DFT results

[DFT-r2SCAN] Bi2WO6 [Aea2], +2% biaxial strain in the (100) plane, other dimensions held: calculated bandgap energy = 2.8 eV
[HSE06+D3] C12Cl8N4S2 [C2/m], at a pressure of 3 GPa: calculated bandgap energy = 1.0 eV